W5Au3 [Im-3m] by PBE => density of states within about 0.4 eV of the Fermi energy 1.024 states/eV per atom, highest Gamma-point phonon wavenumber of the calculated cell 186.0 1/cm
C15 LaRu2 [Fd-3m], neutral Ru antisite on the La site, supercell of 24 atoms by PBE => density of states within about 0.4 eV of the Fermi energy 1.401 states/eV per atom
MoOSe [P213] by r2SCAN => density of states within about 0.4 eV of the Fermi energy 0.877 states/eV per atom
L11 AgSbTe2 by PBEsol => density of states within about 0.4 eV of the Fermi energy 0.265 states/eV per atom
TaNbC [P3m1] by LAK => density of states within about 0.4 eV of the Fermi energy 0.270 states/eV per atom
Zr2S3Te [P3m1], I substituting for S (site 1 of 3), under +3% of biaxial strain in the (0001) plane (on the ordered crystal's own axes), 1 in 12 by LDA (remark: doubtful: the average over energy may be far from the value at the Fermi level itself, and can even change the other way) => density of states within about 0.4 eV of the Fermi energy 0.484 states/eV per atom
TaMoN2 [P3m1], neutral Mo vacancy (site 2 of 2), 32-atom cell by PBE => density of states within about 0.4 eV of the Fermi energy 0.347 states/eV per atom
SrNb3O6 [R3m], Ba replacing Sr, 1/7 substitution by PBE => density of states within about 0.4 eV of the Fermi energy 0.433 states/eV per atom
CeRuPO [P4/nmm], N replacing O, doped with 25% nitrogen by PBE => density of states within about 0.4 eV of the Fermi energy 1.024 states/eV per atom, near-EF spin polarization 15.02 %, highest spin moment of any atom 0.124 μB
Ni2CuAl3 [Cmmm], neutral Ni-on-Cu antisite, 24-atom cell by RPBE => density of states within about 0.4 eV of the Fermi energy 0.336 states/eV per atom
SnSi3 [P-4m2] by PBE => density of states within about 0.4 eV of the Fermi energy 0.367 states/eV per atom
Hf3WSi8 [Amm2], Zr replacing Hf (site 2 of 2), 1/12 substitution by r2SCAN (remark: doubtful: the cells may differ in a second way, such as a distortion that only some of them made, so their differences needn't come from the stated change) => density of states within about 0.4 eV of the Fermi energy 0.339 states/eV per atom
WP [P-6m2], O replacing P, 1/18 substitution by r2SCAN => density of states within about 0.4 eV of the Fermi energy 0.384 states/eV per atom
Pd2AgSn2 [P3m1] by rev-vdW-DF2 => density of states within about 0.4 eV of the Fermi energy 0.314 states/eV per atom
Hf2InC MAX phase [P63/mmc], Si substituting for C, 1 in 8 by r2SCAN => density of states within about 0.4 eV of the Fermi energy 0.284 states/eV per atom
PtPdSi2 [P21/m], Fe replacing Pd, (010) biaxial strain ε∥ = -3% (ordered-cell indexing), 1 of 8 sublattice sites by PBEsol => density of states within about 0.4 eV of the Fermi energy 0.236 states/eV per atom